cotunnite (PbCl2) [Pnma], (010) surface, 9.0 Å film by DFT (PBEsol) -> E_surf 0.1 J m-2
2H-zinc(II) sulfide, (10-10) slab, 9.8 Å thin film by DFT-LDA -> E_surf 0.6 J m-2
tetragonal copper monoxide (CuO) [P42/mmc, tetragonal], (101) slab, 5.1 Å thin film by DFT (PBE) -> E_surf 0.5 J m-2
trigonal magnesium germanium nitride (MgGeN2) [P3m1, trigonal], (11-20) slab, 9.6 Å thin film by r2SCAN meta-GGA (remark: doubtful: it includes the strain energy of another functional's geometry) -> E_surf 1.3 J m-2
tetragonal HfCoNiSi2 [I-4m2, tetragonal], (100) slab, 5.6 Å thin film by DFT (PBE) -> E_surf 2.3 J m-2
TiGe2O6 [C2], (001) surface, 11.6 Å film by PBEsol+U (remark: doubtful: it includes the strain energy of another functional's geometry) -> E_surf 0.7 J m-2
wurtzite copper monochloride, (11-20) slab, 7.4 Å thin film by PET-OMat-S (machine-learned potential) -> E_surf 0.0 J m-2
tetragonal LaVO4 [I41/amd], (110) surface, 10.5 Å film by DFT-LDA (remark: doubtful: it includes the strain energy of another functional's geometry) -> E_surf 0.8 J m-2
metallic silver (Ag), (111) slab, 9.6 Å thin film by SCC-DFTB (tight binding) -> E_surf 1.1 J m-2 [lab value: Ag (Fm-3m): mean surface energy = 1.14 J/m² (crystal-vapour)]
tetragonal zirconium oxide, (100) slab, 7.2 Å thin film by MACE-MPA-0+D3(BJ) (machine-learned potential) -> E_surf 1.2 J m-2 [lab value: ZrO2 (tetragonal, P42/nmc): mean surface energy = 0.9 J/m² (nanostructure, surface enthalpy, nanocrystalline samples, area from XRD crystallite size, oxide melt solution calorimetry)]
orthorhombic indium metal (In) [Cmce, orthorhombic], (001) slab, 10.1 Å thin film by DFT (PBEsol) -> E_surf 0.4 J m-2 [lab value: In (I4/mmm): mean surface energy = 0.63 J/m² (generally measured just below melting point)]
Cd3HgZnTe5 [Cm], (010) surface, 9.1 Å film by PET-OMat-S (machine-learned potential) -> E_surf 0.2 J m-2